Computed values

With PBEsol, we obtain for a neutral Si vacancy (5-fold site) in tetragonal La2Ir4CuSi3 in P-4m2, #115 (30-atom cell, chemical potentials of the pure elements) an E_f of 3.96 eV.